{"compound": "titanium tungsten silicide Ti₂WSi₂", "space_group": "P4/mbm, no. 127", "method": "revTPSS", "density of states within about 0.2 eV of the Fermi level [states/eV per atom]": 0.395}
{"compound": "Hg3ZnSe2Te2", "space_group": "R3m", "method": "Stillinger-Weber (force field)", "shear modulus (Hill average) [GPa]": 17.27, "Young's modulus (Hill average) [GPa]": 46.32, "elastic constant C11 [GPa]": 73.90, "elastic constant C12 [GPa]": 37.29, "elastic constant C13 [GPa]": 34.60, "elastic constant C33 [GPa]": 75.59}
{"compound": "In6P2AsSb3", "space_group": "P3m1", "method": "PET-OMat-S (machine-learned potential)", "shear modulus (Hill average) [GPa]": 20.71, "Young's modulus (Hill average) [GPa]": 53.44, "elastic constant C11 [GPa]": 72.08, "elastic constant C12 [GPa]": 28.16, "elastic constant C13 [GPa]": 24.46, "elastic constant C33 [GPa]": 83.59}
{"compound": "Fr4Na4TeSe3", "space_group": "I4mm", "method": "PBEsol", "volume [Å³ per atom]": 35.3}